Simulation summary

V(NMe2)4 adsorbed on hydroxylated α-Al2O3(0001), with 15.3 bridging OH per nm², coverage 0.73 per nm², intact | RPBE-D3//r²SCAN+rVV10 (remark: not checked against measurements) | adsorption energy (negative if bound): -0.85 eV
O2 adsorbed on TiN(111) with a full monolayer of O at the next N lattice sites and 1/3 ML H bonded to the O, coverage 1.08 per nm², intact | r²SCAN+rVV10 (remark: not checked against measurements; an idealized termination; at best metastable, as a reacted form is lower in r2SCAN+rVV10; a bond of the surface opens) | adsorption energy (negative if bound): -2.37 eV
CH3C(CH2)NH2 adsorbed on Al-terminated θ-CuAl2(001) | RPBE//rev-vdW-DF2 (remark: the same calculation in rev-vdW-DF2 missed its lab check) | adsorption energy (negative if bound): -0.92 eV | formation energy (against CH4(g), NH3(g) and H2(g)): 2.73 eV
AlMe2Cl adsorbed on bare C54-TiSi2(001), coverage 0.64 per nm², intact | rev-vdW-DF2 (remark: not checked against measurements; the thin slab distorts; counts from the monomer, though the vapour can be largely dimers; the surface is metastable, as it has a lower form; at best metastable, as a reacted form is lower in r2SCAN+rVV10) | adsorption energy (negative if bound): -2.06 eV
Al(CH3)2F/Rh(211) adsorption system | optB88-vdW//rev-vdW-DF2 (remark: the same calculation in rev-vdW-DF2 missed its lab check; some starts fell apart, so it may be short-lived) | adsorption energy (negative if bound): -2.28 eV | formation energy (against Al(s), CH4(g), HF(g) and H2(g)): -2.62 eV
PF3 adsorbate on the Co/Si-terminated CoSi(100) slab with a pre-existing Si adlayer of 15.4 atoms nm⁻², 1.56 nm² cell | r²SCAN+rVV10//rev-vdW-DF2 (remark: the same calculation in rev-vdW-DF2 missed its lab check on clean surfaces; the layer is metastable; the slab's lower magnetic state isn't used) | adsorption energy (negative if bound): -0.32 eV
Zr(NEtMe)4 adsorbed on Si(100)-(2×1), with one OH and one H on each dimer, and every OH on the same side of the row, coverage 0.42 per nm², intact | HSE06-D3//r²SCAN+rVV10 (remark: not checked against measurements; at best metastable, as a reacted form is lower in r2SCAN+rVV10) | adsorption energy (negative if bound): -1.14 eV
CH3COOH adsorbed on bare Ti(0001), coverage 0.84 per nm², intact | vdW-DF2 (remark: the same calculation in r2SCAN+rVV10 missed its lab check; at best metastable, as a reacted form is lower in r2SCAN+rVV10) | adsorption energy (negative if bound): -2.30 eV
CH4 on suspended monolayer hexagonal BN, coverage 0.74 per nm², intact | RPBE-D3//r²SCAN+rVV10 (remark: not checked against measurements) | adsorption energy (negative if bound): -0.13 eV
Ni(CO)4 on Ni/Si-terminated NiSi(111) in the presence of preadsorbed hydrogen (2.6 × 10¹⁴ atoms/cm²), 1.16 nm² cell | optB88-vdW//rev-vdW-DF2 (remark: the same calculation in rev-vdW-DF2 missed its lab check on clean surfaces; an adsorbed state may be short-lived) | adsorption energy (negative if bound): -0.83 eV | change in adsorption energy from the clean surface (positive if weaker): 0.26 eV
SiH3(NMe2) adsorbed on a free monolayer of MoS2, with one top S in 16 missing, coverage 0.72 per nm², intact | RPBE-D3//r²SCAN+rVV10 (remark: not checked against measurements) | adsorption energy (negative if bound): -0.51 eV
CH4 adsorbed on Ni-terminated δ-Ni2Si(100) (axes b < a < c) | rev-vdW-DF2 (remark: this method missed its lab check) | adsorption energy (negative if bound): -0.25 eV
CH3Cl adsorbed on Mo/N-terminated β-Mo2N(001) | optB88-vdW//rev-vdW-DF2 (remark: the same calculation in rev-vdW-DF2 missed its lab check) | adsorption energy (negative if bound): -0.80 eV | formation energy (against CH4(g), HCl(g) and H2(g)): 0.02 eV
N2O adsorbed on bare β-Si3N4(0001), coverage 0.67 per nm², intact | HSE06-D3//r²SCAN+rVV10 (remark: not checked against measurements; the surface is metastable, as it has a lower form) | adsorption energy (negative if bound): -2.65 eV
adsorbed CF3 on bare Mo(110), coverage 0.89 per nm², intact | vdW-DF2 (remark: the same calculation in r2SCAN+rVV10 missed its lab check) | adsorption energy (negative if bound): -2.37 eV
atomic H adsorbed on bare Si0.5Ge0.5(100), with buckled dimers (p(2×2)), coverage 0.82 per nm² | ωB97M-V//r²SCAN+rVV10 (remark: the same calculation in r2SCAN+rVV10 missed its lab check; one random arrangement of the alloy) | adsorption energy (negative if bound): -3.16 eV | adsorption energy (against half a free H2 molecule): -0.80 eV
cyclo[C(CH(CH3)2)CH2CH2C(CH3)CHCH] adsorbate on the (10-15) surface of ruthenium | optB88-vdW//rev-vdW-DF2 (remark: the same calculation in rev-vdW-DF2 missed its lab check) | adsorption energy (negative if bound): -3.19 eV | formation energy (against CH4(g) and H2(g)): 5.44 eV
GaMe2(OiPr) adsorbed on α-cristobalite SiO2(101) with 4.9 single silanols per nm², coverage 0.61 per nm², intact | HSE06-D3//r²SCAN+rVV10 (remark: the same calculation in r2SCAN+rVV10 missed its lab check; counts from the monomer, though the vapour can be largely dimers) | adsorption energy (negative if bound): -1.43 eV
HCl adsorbed on bare amorphous InGaZnO4, coverage 0.86 per nm², intact | ωB97M-V//r²SCAN+rVV10 (remark: not checked against measurements; one small patch, and a learned potential made the glass; at best metastable, as a reacted form is lower in r2SCAN+rVV10) | adsorption energy (negative if bound): -0.44 eV
HCN on Si-terminated NbSi2(10-12) | optB88-vdW//rev-vdW-DF2 (remark: the same calculation in rev-vdW-DF2 missed its lab check) | adsorption energy (negative if bound): -2.12 eV | formation energy (against CH4(g), NH3(g) and H2(g)): 0.97 eV
AlEt3 adsorbed on bare θ-TaN(0001), ending in Ta, coverage 1.12 per nm², intact | rev-vdW-DF2 (remark: the same calculation in r2SCAN+rVV10 missed its lab check; counts from the monomer, though the vapour can be largely dimers; the surface is metastable, as it has a lower form) | adsorption energy (negative if bound): -2.64 eV
MoO2_ad on the Si termination of tetragonal MoSi2(112) already bearing O adatoms at an areal density of 12.1 nm⁻², 1.24 nm² cell | RPBE//rev-vdW-DF2 (remark: the same calculation in rev-vdW-DF2 missed its lab check on clean surfaces; the surface itself rearranges; the layer rearranges into a higher form than its reference, and a lower one may exist; the layer has a lower arrangement that the search missed; may include a further rebuilding of the surface) | adsorption energy (negative if bound): -3.21 eV | change in adsorption energy from the clean surface (positive if weaker): 1.80 eV
atomic F adsorbed on GaN(0001), with three Cl for every four top Ga atoms, coverage 0.95 per nm² | HSE06-D3//r²SCAN+rVV10 (remark: not checked against measurements; the slab has an unscreened polarization field; at best metastable, as a reacted form is lower in r2SCAN+rVV10) | adsorption energy (negative if bound): -2.08 eV | adsorption energy (against half a free F2 molecule): -1.31 eV
Ti(OiPr)4 adsorbed on bare β-Ga2O3(010), coverage 0.49 per nm², intact | r²SCAN+rVV10 (remark: not checked against measurements; the surface is metastable, as it has a lower form) | adsorption energy (negative if bound): -4.93 eV